DFT results

With GGA-PBEsol, we obtain for a substitutional Cd impurity at the Bi site in a sheet of BiSbSeTe<sub>2</sub> (1 in 4) (remark: doubtful) a WF of 5.2 eV. Calculations on cubic FeNbSb(110) in F-43m, no. 216 (6.3 Å film) with r2SCAN meta-GGA (remark: doubtful) yield a WF of 4.1 eV. With DFT-LDA, we obtain for a sheet of WMoTe4 in Pmn21 (1 layer) a WF of 4.7 eV. Calculations on a (111) film of Fe3Ge (about 8 Å thick, with Os for the outermost Fe) with GGA-PBE yield a WF of 4.7 eV. Calculations on a film, in (001) orientation, of Al<sub>2</sub>GaTi<sub>3</sub> (about 14 Å thick ({101} on the underlying tetragonal axes)) with GGA-PBE yield a WF of 4.4 eV. With GGA-PBEsol, we obtain for trigonal HfN<sub>3</sub>TiZr(11-20) in P3m1, no. 156 (6.3 Å film) a WF of 3.2 eV. With r²SCAN+D3(BJ), we obtain for a neutral Te-on-Bi antisite in a sheet of BiSbTe3 (35-atom cell) (remark: doubtful) a WF of 4.4 eV. With DFT-LDA, we obtain for an atomically thin sheet of monoclinic AlSe<sub>2</sub>Te<sub>2</sub>V in Pm, no. 6 (1 layer) (remark: doubtful) a WF of 5.4 eV. With r2SCAN meta-GGA, we obtain for the (010) surface of Ni3Sn3Bi in Cm (4.1 Å film) a WF of 4.4 eV. Calculations on the (101) surface of tetrataenite (FeNi) (12.1 Å film) with GGA-PBE yield a WF of 5.0 eV. Calculations on a film, in (100) orientation, of InSb (about 12 Å thick, with P for the outermost Sb) with GGA-PBEsol yield a WF of 4.5 eV. Calculations on Cl substituting for Br in a sheet of Y2C2IBr (1 in 4) with GGA-PBE (remark: doubtful) yield a WF of 4.6 eV. With DFT-LDA, we obtain for the (110) surface of clausthalite (PbSe) (14.9 Å film) (remark: doubtful) a WF of 4.6 eV. When NiSi (Pnma) is measured, the work function is 4.82 eV. Calculations on orthorhombic NiSi(100) in Pnma, no. 62 (5.1 Å film) with GGA-PBE yield a WF of 4.9 eV. With DFT-LDA, we obtain for trigonal CGe<sub>3</sub>(11-20) in P3m1, no. 156 (3.6 Å film) a WF of 4.6 eV. With GGA-PBE, we obtain for the (10-10) surface of TiS in P63/mmc (5.6 Å film) a WF of 3.9 eV.